Computed values

Crystal	Symmetry	Case	measured	Theory	Result
Re$_3$ON	P6$_3$mc, No. 186	-	-	Meep, on r2SCAN	WGP ER (λ = 365 nm) 46.3 dB; pass-axis transmittance of the wire grid at 365 nm 60 %
(NH4)2SiF6	I4/m	-	-	HSE06	calculated minimum vertical gap between the valence and conduction bands 9.16 eV
WOs$_2$Al$_3$Ge$_2$	P4/mmm, No. 123	-	-	r2SCAN	modulus of rigidity 138 GPa; Young's modulus 341 GPa
ScZr$_4$Os$_5$	R$\bar{3}$m, No. 166	spin-orbit: if heavy	-	the Boltzmann equation for a metal (r2SCAN, scaled by Ziman's formula, with PBEsol's spin-orbit correction)	phonon-limited resistivity at 77 K from the Ziman formula (r2SCAN, including any spin-orbit correction) 0.53 μΩ·cm
Sc$_3$Mg$_7$N$_2$	R$\bar{3}$m, No. 166	-	-	r2SCAN	formation energy from the elements -0.73 eV/atom
Hf$_3$TiB$_2$C$_3$	P3m1, No. 156	-	-	r2SCAN	formation energy from the elements -1.03 eV/atom
MgO (magnesium oxide)	-	-	density 3.6 g/cm³ (periclase, 298 K), cohesive energy 1000 kJ/mol	r2SCAN+rVV10	density 3.62 g/cm^3; E$_{compound}$ − E$_{competing}$ phases -1578 meV/atom; cohesive energy of the solid 5.36 eV/atom
SrSn$_2$O$_5$	Cmcm, No. 63	(1 3 0) facet	-	r2SCAN	surface formation energy 0.98 J/m²
Lu2O2(O2)	C2/m	-	-	Boltzmann equation in r2SCAN	fraction of the phonon thermal conductivity carried by interband tunneling at 300 K (r2SCAN BTE) 0.75 %; κ$_{ph}$ anisotropy (most conductive over least conductive direction) at T = 300 K in r2SCAN 1.2; lattice thermal conductivity along the least conductive direction at 300 K (r2SCAN) 18.12 W/m-K; mode-averaged phonon linewidth normalized by frequency at 300 K with the r2SCAN meta-GGA 1.1 %; orientation-averaged phonon thermal conductivity at 300 K from r²SCAN Boltzmann transport calculations 20.81 W/m-K
LaPaO4	R-3m	temperature: 300	-	r2SCAN	lattice thermal conductivity along the most conductive direction at 300 K (BTE, r2SCAN) 9.67 W/m-K; Tr(κ$_L$)/3 of the isotopically pure material at 300 K (BTE, r2SCAN functional) 9.34 W/m-K; proportion of heat-carrying phonon scattering due to four-phonon interactions in an r2SCAN BTE calculation at 300 K 3.5 %; r2SCAN BTE mean free path Λ$_{50}$ at 50% thermal conductivity accumulation at 300 K 27.5 nm; lattice contribution to the thermal conductivity along a at 300 K (Boltzmann transport, r2SCAN functional) 9.17 W/m-K; lattice thermal conductivity along the b axis at 300 K (BTE, r2SCAN) 9.17 W/m-K
Ta$_{16}$B$_{15}$	Imm2, No. 44	-	-	r2SCAN	cell volume per atom 11.6 Å^3/atom
KNaTaWO$_6$	P4bm, No. 100	-	-	r2SCAN	bulk elastic modulus 197 GPa
Mg$_2$HgTe$_3$	P6$_1$, No. 169	-	-	HSE06	calculated VBM–CBM gap 2.03 eV
K5CaCu5O6	C2/m	-	-	r2SCAN+U	modulus of rigidity 20 GPa; Young's modulus 52 GPa
CuB6AsSe	No. 53	(010) surface	-	r2SCAN	surface formation energy 0.18 J/m²
CuGe$_2$P$_3$	Imm2, No. 44	-	-	r2SCAN	net magnetization 0.00 μB per atom
2H-vanadium disulfide	-	-	-	HSE06	formation energy from the elements -1.03 eV/atom
Tl$_3$TaS$_2$	R3m, No. 160	(0001) facet	-	r2SCAN+rVV10	surface formation energy 0.37 J/m²
TiGe$_3$O$_8$	Cmmm, No. 65	-	-	r2SCAN	net magnetization 0.00 μB per atom
LaBi$_2$O$_3$Cl$_3$	P4/nmm, No. 129	-	-	HSE06	formation energy from the elements -1.92 eV/atom
Hf$_2$Au$_3$	I4/mmm, No. 139	-	-	r2SCAN+rVV10	bulk elastic modulus 170 GPa
chalcopyrite silver gallium telluride	-	-	-	r2SCAN	modulus of rigidity 18 GPa; Young's modulus 47 GPa
Sc3C4	P4/m	-	-	r2SCAN	modulus of rigidity 79 GPa; Young's modulus 198 GPa
B$_2$P$_2$O$_7$F$_2$	P3, No. 143	-	-	GW (G0W0 from r2SCAN)	calculated VBM–CBM gap 11.00 eV